Calculated properties

We ran r2SCAN+rVV10 on Ca₂Sc₂CAs₂ (#139) and found that its total magnetic moment per atom is 0.00 μ_B/atom. We ran DFT-r2SCAN on Ca₂C₃ (#139) and found that its total magnetic moment per atom is 0.00 μ_B/atom. When Ba₂LaAg₅S₆ (#12) is calculated with r2SCAN+rVV10, the total magnetic moment per atom is 0.00 μ_B/atom. We ran r2SCAN+rVV10 on Hf₂Br₆Cl (#5) and found that its total magnetic moment per atom is 0.00 μ_B/atom. We ran r2SCAN+rVV10 on Li₄MgTe₃ (#215) and found that its total magnetic moment per atom is 0.00 μ_B/atom. When K₂Ca₃Ge₈ (#166) is calculated with DFT-r2SCAN, the total magnetic moment per atom is 0.00 μ_B/atom. When Fe₃CoB₈ (#6) is calculated with DFT-r2SCAN, the total magnetic moment per atom is 0.08 μ_B/atom. We ran DFT-PBE on NiIrB (#43) and found that its total magnetic moment per atom is 0.00 μ_B/atom. When LaYNiO₄ (#36) is calculated with r2SCAN+U, the total magnetic moment per atom is 0.00 μ_B/atom. When Ba₂NiTcO₆ (#225) is calculated with DFT-r2SCAN, the total magnetic moment per atom is 0.30 μ_B/atom. When TlBiF₄ (#141) is calculated with DFT-r2SCAN, the total magnetic moment per atom is 0.00 μ_B/atom. We ran r2SCANh on KAuO₂ (#64) and found that its total magnetic moment per atom is 0.00 μ_B/atom. When FeTiSiO₅ (#9) is calculated with DFT-PBEsol, the total magnetic moment per atom is 0.00 μ_B/atom. When Pd₂Ga (#189) is calculated with DFT-PBE, the total magnetic moment per atom is 0.00 μ_B/atom. When RbAcCdTe3 (Cmcm) is calculated with DFT-r2SCAN, the total magnetic moment per atom is 0.00 μ_B/atom. We ran r2SCAN+U on BaAgVO4 (P-3m1) and found that its total magnetic moment per atom is 0.00 μ_B/atom. We ran DFT-r2SCAN on B₃AsO₆ (#5) and found that its total magnetic moment per atom is 0.00 μ_B/atom. When Tl2SeBr6 (I4/m) is calculated with r2SCAN+rVV10, the total magnetic moment per atom is 0.00 μ_B/atom. We ran r2SCAN+rVV10 on BeSiTe₃ (#54) and found that its total magnetic moment per atom is 0.00 μ_B/atom. When NaCdAs (#194) is calculated with DFT-r2SCAN, the total magnetic moment per atom is 0.00 μ_B/atom. We ran r2SCAN+U on WF₃ (#148) and found that its total magnetic moment per atom is 0.00 μ_B/atom. When Ba₈RuSi (#129) is calculated with DFT-r2SCAN, the total magnetic moment per atom is 0.00 μ_B/atom. We ran DFT-PBE on LiGd₆ZnAl₂ (#35) and found that its total magnetic moment per atom is 4.76 μ_B/atom. When SbNH₃Cl₅ (#1) is calculated with optB86b-vdW, the total magnetic moment per atom is 0.00 μ_B/atom. When Mg3NiO4 (Pm-3m) is calculated with DFT-HSE06, the total magnetic moment per atom is 0.00 μ_B/atom. We ran DFT-r2SCAN on Li₂B₂Se₅ (#15) and found that its total magnetic moment per atom is 0.00 μ_B/atom. We ran DFT-r2SCAN on Cs₂Co₃S₄ (#72) and found that its total magnetic moment per atom is 0.00 μ_B/atom. We ran DFT-r2SCAN on La₂MoO₆ (#121) and found that its total magnetic moment per atom is 0.00 μ_B/atom. We ran DFT-r2SCAN on NaAgTe (#62) and found that its total magnetic moment per atom is 0.00 μ_B/atom. We ran r2SCANh on Ba₂BiScO₆ (#225) and found that its total magnetic moment per atom is 0.00 μ_B/atom. When RbSrCuC₄ (#160) is calculated with DFT-r2SCAN, the total magnetic moment per atom is 0.00 μ_B/atom. We ran DFT-r2SCAN on CuAlS2 (P63mc) and found that its total magnetic moment per atom is 0.00 μ_B/atom.